Calculated properties

β-ZrF$_4$(100) bearing one additional ZrF$_4$ unit, reaction Zr* + 4 F* + 4 Al(CH3)3(g) → Zr(CH3)4(g) + 4 AlF(CH3)2(g) at the added Zr atom (originally bonded to 6 F), 1.54 nm² cell
functional: HSE06-D3(BJ)//r2SCAN+rVV10
remark: r2SCAN+rVV10 missed its lab check on which materials etch
overall reaction energy, normalised to the number of atoms removed: 3.00 eV

polar orthorhombic (Pca21) HfO2 with Mo on 6.25% of the cation sites and compensating vacancies on 3.12% of the cation sites, stress-free, one quasi-random Hf29Mo2O64 cell, single domain, axis 1 the long one and 3 along the polarization as counted from fluorite
functional: PBEsol
remark: not checked against measurements
elastic constant C$_{44}$: 81 GPa
elastic constant C$_{55}$: 82 GPa
elastic constant C$_{66}$: 119 GPa

gas-phase reaction SiCl3(CH2CH2CH3) + HOSiH2OSiH2OH → SiCl2(CH2CH2CH3)(OSiH2OSiH2OH) + HCl, second reactant: a molecular model of a pair of neighbouring silanols; surface modeled: silica
functional: ωB97X-D3(BJ)
entropy change from separated reactants to the transition state on the singlet potential energy surface at 298 K and 1 bar: -206.7 J/(mol K)
ZPE contribution to ΔH‡ relative to the separated reactants on the singlet surface: 4.2 kJ mol⁻¹

clean (0001) surface of ruthenium, C atom (bonded to 2 O and C) of intact adsorbed tBuCOOH, coverage 0.99 per nm²
functional: r2SCAN+rVV10
shortest C–O bond: 1.24 angstrom
longest C–O bond length: 1.31 angstrom
r(C-C): 1.51 angstrom
perpendicular height above the outermost heavy atom of the adsorbate-free substrate: 3.1 angstrom

amorphous 3:1:1 indium-gallium-zinc oxide, Zn atom (bonded to 5 O; 3.35 Å from the defect) at an O vacancy (charge 0; the missing O was bonded to 2 In and 1 Zn; nearest metals In at 1.7 Å, Zn at 1.8 Å, In at 1.9 Å, In at 3.3 Å and Zn at 3.3 Å)
functional: HSE06 on r2SCAN geometries
remark: such values missed their lab check; a learned potential made the glass; it may ionize in a larger cell; includes a lasting rearrangement of the glass
C_Q(⁶⁷Zn): -13.9 MHz

bare molybdenum(110), reaction MeSH → CH3S* + H* (by C-H scission; MeSH = methanethiol), 1.12 nm² cell, gas at 10 Pa
functional: transition-state theory on r2SCAN+rVV10
remark: this method missed its lab check on sticking probabilities; with estimated vibrations
log10 of the prefactor of the reaction from the adsorbed state in s⁻¹ at 250 °C: 13.8
log10(k/s⁻¹) from the adsorbed state at 250 °C: 7.1

amorphous 1:3:6 indium-gallium-zinc oxide, O atom (bonded to 1 Ga and 3 Zn; 2.75 Å from the defect) at interstitial H (charge -1; as a hydroxyl; nearest metals Ga at 2.4 Å, Zn at 2.5 Å, Zn at 2.6 Å, Zn at 2.7 Å and Ga at 2.9 Å)
functional: r2SCAN
remark: such values missed their lab check; a learned potential made the glass; metals trap two of the electrons, and in HSE06 such forms are almost never as stable as charge +1; includes a lasting rearrangement of the glass
¹⁷O quadrupolar coupling constant C_Q: -3.22 MHz
asymmetry parameter of the nuclear quadrupole interaction: 0.83

Ni_3 on TiN(111):O, with O in all sites of the next N layer, lowest form found, unreacted with the surface
functional: RPBE
remark: the same calculation in r2SCAN+rVV10 missed its lab check; rests on an intact structure that is metastable against reacting with the surface; an idealized termination
adatom detachment energy (one atom, final state an isolated adatom): 1.47 eV

a-Al$_2$O$_3$-coated a-InGaZn$_4$O$_7$, In atom (bonded to 5 O at 2.04 to 2.50 Å; 4.6 Å into the amorphous InGaZn4O7 from the interface) in a stack
functional: HSE06
remark: one small model of the interface
ground-state intrinsic atomic orbital (IAO) charge on the indium atom: 1.14 e

AlTi (space group #123), O atoms randomly occupying interstitial sites, 2.9 per 100 lattice sites
functional: PBEsol
shortest O–O distance: 2.76 angstrom
shortest O–Al distance: 1.82 angstrom
shortest O–Ti distance: 2.02 angstrom
shortest Al–Al distance: 2.73 angstrom
shortest Al–Ti distance: 2.65 angstrom
shortest Ti–Ti distance: 2.75 angstrom

gaseous W(CO)5(PF3)
functional: PBE0-D3(BJ)
dipole moment: 0.07 D
highest occupied molecular orbital (HOMO) energy: -7.30 eV
computed HOMO-LUMO energy gap: 5.30 eV
zero-point energy (ZPE): 138.0 kJ mol⁻¹
S⦵(298 K): 564 J/(mol K)
harmonic wavenumber of the strongest infrared band: 2088 1/cm

W (space group Im-3m), under a constant hydrostatic pressure of 8 GPa, in shear on (112) along [-1-11], other stresses relaxed, stress and strain counted from the hydrostatic state
functional: r2SCAN
true shear stress at a shear strain of 19.2%: 20.0 GPa
true shear stress at a shear strain of 21%: 19.4 GPa

gaseous Ti(NCO)4, name: tetrakis(isocyanato)titanium
functional: PBE0-D3(BJ)//ωB97X-D3(BJ)
remark: not checked against measurements
ionisation energy (vertical): 10.57 eV
adiabatic ionization potential: 10.46 eV
vertical first electron affinity: 2.28 eV
adiabatic electron affinity: 2.86 eV
first VDE of the corresponding monoanion: 3.57 eV

gas-phase reaction GaEt3 + HF → GaEt2F + C2H6
functional: ωB97M-V//PBE0-D3(BJ)
heat of reaction at 298 K (ΔH, negative if exothermic): -128.1 kJ mol⁻¹
ΔG (298 K, 1 bar): -134 kJ mol⁻¹
ΔG (500 K, 1 bar): -138 kJ mol⁻¹
ΔG (700 K, 1 bar): -142 kJ mol⁻¹

the gas-phase reaction In(NH2)2(NMe2) → In(NH2)2 + NMe2
functional: PBE0-D3(BJ)
remark: not checked against measurements
bond dissociation enthalpy at 298 K: 221.1 kJ mol⁻¹
molar reaction entropy Δ_rS_m at 298 K and 1 bar: 178 J/(mol K)

P in place of one Mo atom 4.1 Å below the Si-terminated Mo3Si(110) surface
functional: rev-vdW-DF2
remark: this method missed its lab check on pure metals
E$_{form}$(P_Mo) with respect to PH$_3$(g) − 3/2 H$_2$(g) and solid Mo: 0.65 eV

SiN(CH$_3$)$_2$* dissociation to N(CH$_3$)$_2$* and Si* on NiSi(111) with mixed Ni/Si termination
functional: rev-vdW-DF2
remark: not checked against measurements
energy change of the surface reaction, each species adsorbed on its own: -0.32 eV

amorphous 5:1:3 indium-gallium-zinc oxide, In atom (neighbours O at 2.11, 2.20, 2.22, 2.25 and 2.32 Å; H at 1.89 Å; nearest metal In at 3.12 Å; 1.89 Å from the defect) at an O vacancy holding two H (charge +2; as one H on metal and a hydroxyl; the missing O was bonded to 3 In and 1 Zn; nearest metals In at 2.0 Å, In at 2.5 Å, In at 2.6 Å, Zn at 2.6 Å and In at 3.6 Å)
functional: HSE06 on r2SCAN geometries
remark: such values missed their lab check, which had only other elements; a learned potential made the glass
C_Q (e²qQ/h) of ¹¹⁵In: -200 MHz
asymmetry parameter of the nuclear quadrupole interaction: 0.52

wurtzite AlN alloyed with Mg and Ta at 4.17% and 2.08% of the cation sites, respectively, stress-free, one quasi-random Al45Mg2TaN48 cell, single domain
functional: HSE06
remark: not checked against measurements
elastic constant C$_{11}$: 388 GPa
elastic constant C$_{12}$: 139 GPa
elastic constant C$_{13}$: 112 GPa
elastic constant C$_{33}$: 350 GPa
elastic constant C$_{44}$: 117 GPa

amorphous 4:1:1 indium-gallium-zinc oxide, In atom (bonded to 6 O; to 5 O without the defect; 3.80 Å from the defect) at an O vacancy (charge +2; the missing O was bonded to 2 In, 1 Ga and 1 Zn; nearest metals Ga at 2.3 Å, In at 2.3 Å, In at 2.5 Å, Zn at 2.7 Å and In at 3.6 Å)
functional: LAK on r2SCAN geometries
remark: such values missed their lab check, which had only other elements; a learned potential made the glass; includes a lasting rearrangement of the glass; the sign means little, as η is near 1
C_Q (e²qQ/h) of ¹¹⁵In: 136 MHz

Si dangling bond (backed by three Si) near the interface of HfO2/SiO2 on Si(001) (model 2), 0.6 Å into the Si from interface 4, the lower (001) face of Si against SiO2
functional: HSE06
remark: one site in one model; this method failed its lab check
0/-1 CTL with respect to the VBM of Si: 0.83 eV
trap level depth E$_c$ − E$_t$ for the 0/-1 transition, relative to E$_c$ of silicon: 0.30 eV
(0/-1) charge transition level above the a-HfO$_2$ VBM: 3.56 eV
CTL (0/-1) depth below the a-HfO$_2$ CBM: 1.99 eV
(0/-1) charge transition level above the a-SiO$_2$ VBM: 4.54 eV
CTL (0/-1) depth below the a-SiO$_2$ CBM: 2.93 eV

TaO(OH)$_3$(H$_2$O)$_2$ + C$_4$H$_6$O$_6$ = Ta(C$_4$H$_4$O$_6$)(OH)$_3$(H$_2$O) + 2 H$_2$O (aqueous), ligand, in any protonation state: L-tartrate
functional: r2SCAN-D4/SMD//B3LYP-D4 with no outer waters
remark: not checked against measurements, and ωB97M-V/SMD's mean absolute error on binding constants is 8.1 log units
logarithm of the equilibrium constant (log_10 K) at 25 °C: 12.5

F-covered amorphous HfO$_2$ (6.7 F atoms/nm²), ligand transfer F* + SiHCl(CH3)2 → H* + SiFCl(CH3)2, which hands H to a top Hf atom (originally bonded to 5 F and 1 O), 1.19 nm² cell
functional: rev-vdW-DF2//r2SCAN+rVV10
remark: not checked against measurements; one patch of a glass that a learned potential made; the surface is metastable, as it has a lower form
initial-state adsorption energy E$_{ads}$ (negative values indicate binding): -0.85 eV
energy change of reaction, separated reactants to products after desorption: 0.75 eV
energy of reaction from the isolated reactants to the adsorbed products, without desorption: 0.48 eV
energy change on desorption of the gaseous product: 0.27 eV

the aqueous cleavage of the Zr-O bond of Zr(OH)2F-OZr(OH)3 (a cluster model of ZrO2) by H2O2 (keeping its O-O bond), 3 further explicit waters, etchant at 1 mol/L, a path on which the metal first binds the new group
functional: ωB97M-V/SMD//B3LYP-D4
remark: this method missed its lab check; a lower path may exist; the metal has fewer neighbors than in many solids, so may react far more easily than its film; the metal may hold too few waters; ωB97M-V's barriers on metals are below measured ones; forms with a further bridge, which can be much lower, were left out
gas-phase electronic term ΔE‡_gas of the Gibbs energy of activation at 25 °C: 78.3 kJ mol⁻¹
implicit solvation contribution to the free energy barrier at 25 °C: 12.6 kJ mol⁻¹
zero-point energy contribution to the Gibbs free energy of activation at 25 °C: 1.6 kJ mol⁻¹
thermal contribution to the activation enthalpy (excluding zero-point energy) at 25 °C: -4.3 kJ mol⁻¹
−TΔ‡S (25 °C): 8.1 kJ mol⁻¹